First-principles data

chalcopyrite ZnSnN2 (I-42d) was studied in Slack's formula on r2SCAN+rVV10's elastic constants, where its lattice thermal conductivity estimated with the Slack equation at room temperature equals 8.6 W/(m K).
Cs3Na2Mn2F9 (I4/mmm) was studied in Slack's formula on r2SCAN+U's elastic constants, where its lattice thermal conductivity estimated with the Slack equation at room temperature equals 1.3 W/(m K).
Within Slack's formula on r2SCAN's elastic constants, Ge3SiO8 (Cmmm) is found to have a lattice thermal conductivity estimated with the Slack equation at room temperature of 35.7 W/(m K).